First-principles data

With r2SCAN, we obtain for LiOsO2F2 [P21/c] a total magnetic moment per atom of 0.00 μ_B/atom. Calculations on Mn1 O4 V1 [No. 8] with r2SCAN+U yield a total magnetic moment per atom of 0.00 μ_B/atom. Calculations on AgPtAsO6 [P-31c] with r2SCAN yield a total magnetic moment per atom of 0.00 μ_B/atom. With r2SCAN, we obtain for Co1 Sc2 Sn2 [No. 72] a total magnetic moment per atom of 0.00 μ_B/atom.